formula, space group, theory, bulk modulus K [GPa]
Sc5YN6, Pmmm, DFT (PBEsol), 203
MgNi3Sc4, Im-3m, DFT (LDA), 106
BaIrNiCu, R3m, MACE-MPA-0 (machine-learned potential), 78
BaSb2B2O7, R32, DFT (PBEsol), 82